Computed values

With r2SCAN meta-GGA, we obtain for CaFe$_4$As$_{12}$ skutterudite a number of electrons in occupied 3d states per Fe atom of 7.0, a centre of gravity of the occupied Fe 3d states with respect to the Fermi energy of -1.63 eV, a number of electrons in occupied 4s states per As atom of 1.7, a centre of gravity of the occupied As 4s states with respect to the Fermi energy of -10.91 eV, a number of electrons in occupied 4p states per As atom of 3.4 and a centre of gravity of the occupied As 4p states with respect to the Fermi energy of -3.44 eV.
With r2SCAN+rVV10, we obtain for ZnInAlTeSe$_3$ (space group #1) a number of electrons in occupied 3d states per Zn atom of 10, a normalized first moment of the occupied Zn 3d projected density of states about the VBM of -6.69 eV, a number of electrons in occupied 5s states per In atom of 1.1, a normalized first moment of the occupied In 5s projected density of states about the VBM of -6.05 eV, a number of electrons in occupied 5p states per In atom of 1.6 and a number of electrons in occupied 3p states per Al atom of 1.7.
Calculations on CsCuCdO2 (space group P2/c) with r2SCAN meta-GGA yield a number of electrons in occupied 5p states per Cs atom of 5.9, a normalized first moment of the occupied Cs 5p projected density of states about the VBM of -8.37 eV, a number of electrons in occupied 3d states per Cu atom of 9.5, a normalized first moment of the occupied Cu 3d projected density of states about the VBM of -1.64 eV, a number of electrons in occupied 4d states per Cd atom of 9.9 and a normalized first moment of the occupied Cd 4d projected density of states about the VBM of -7.69 eV.
With r2SCAN+U, we obtain for NiCoP$_2$O$_7$ (space group #5) a number of electrons in occupied 3d states per Ni atom of 8.2, a normalized first moment of the occupied Ni 3d projected density of states about the VBM of -2.59 eV, a number of electrons in occupied 3d states per Co atom of 7.1, a normalized first moment of the occupied Co 3d projected density of states about the VBM of -2.34 eV, a number of electrons in occupied 3p states per P atom of 1.1 and a normalized first moment of the occupied P 3p projected density of states about the VBM of -6.16 eV.
Calculations on PbBiO$_2$(NO$_3$) (space group #8) with r2SCAN+rVV10 yield a number of electrons in occupied 6p states per Bi atom of 1.4, a normalized first moment of the occupied Bi 6p projected density of states about the VBM of -3.39 eV, a number of electrons in occupied 2p states per N atom of 1.8, a normalized first moment of the occupied N 2p projected density of states about the VBM of -8.81 eV, a number of electrons in occupied 2p states per O atom of 4.7 and a normalized first moment of the occupied O 2p projected density of states about the VBM of -3.45 eV.
With r2SCAN+rVV10, we obtain for RbCoCrTe$_3$ (space group #11) a number of electrons in occupied 4p states per Rb atom of 6.0, a centre of gravity of the occupied Rb 4p states with respect to the Fermi energy of -11.81 eV, a number of electrons in occupied 3d states per Co atom of 7.7, a centre of gravity of the occupied Co 3d states with respect to the Fermi energy of -2.75 eV, a number of electrons in occupied 3d states per Cr atom of 4.9 and a centre of gravity of the occupied Cr 3d states with respect to the Fermi energy of -2.08 eV.
Calculations on Zr6ON (space group R32) with r2SCAN meta-GGA yield a number of electrons in occupied 4d states per Zr atom of 2.9, a centre of gravity of the occupied Zr 4d states with respect to the Fermi energy of -1.58 eV, a number of electrons in occupied 2p states per O atom of 4.8, a centre of gravity of the occupied O 2p states with respect to the Fermi energy of -6.93 eV, a number of electrons in occupied 2p states per N atom of 4.1 and a centre of gravity of the occupied N 2p states with respect to the Fermi energy of -4.75 eV.
With r2SCAN+U+rVV10, we obtain for Rb$_2$CoBr$_2$F$_2$ (space group #12) a number of electrons in occupied 4p states per Rb atom of 6.0, a normalized first moment of the occupied Rb 4p projected density of states about the VBM of -8.89 eV, a number of electrons in occupied 3d states per Co atom of 7.2, a normalized first moment of the occupied Co 3d projected density of states about the VBM of -2.61 eV, a number of electrons in occupied 4p states per Br atom of 5.7 and a normalized first moment of the occupied Br 4p projected density of states about the VBM of -1.37 eV.